Simulation summary

rev-vdW-DF2//r2SCAN+rVV10 predicts that the reaction [C2H3O2]* + CoCp(CO)2 → [C2H3O2]Co(C5H5)(CO)* + CO (CoCp(CO)2 = dicarbonyl(cyclopentadienyl)cobalt) at a full inhibitor layer of acetic acid (bound by AcOH → C2H3O2* + ½ H2; 7.6 per nm²) on bare ruthenium(0001) (1.57 nm² surface unit cell) (remark: not checked against measurements) has a ΔE, separated reactants → adsorbed products of 1.73 eV and a ΔE, separated reactants → separated products of 1.83 eV.